Simulation summary

According to r²SCAN, cubic CsKNaYCl6 in F-43m has a density of 2.734 g/cm³, a mean distance to the nearest neighbour of 2.856 Å, a lattice constant a of 10.64 Å and a mean distance from the K site to its 12 nearest neighbours of 3.764 Å.